DFT results

Mn3PtO8 (R-3m) by r2SCAN+U+rVV10 => ω_max 663 cm⁻¹, frequency of the highest longitudinal optical (LO) mode at the Γ point 656 cm⁻¹, centroid of the phonon DOS 433 cm⁻¹, Debye characteristic temperature from the first moment of the phonon spectrum 830 K, largest phonon band gap 0 cm⁻¹, ZPE 80.5 meV atom⁻¹
Ca4SrTe5 (No. 139) by HSE06 with spin–orbit coupling => intrinsic carrier conc. (T = 900 K) 2.3e+14 per cm³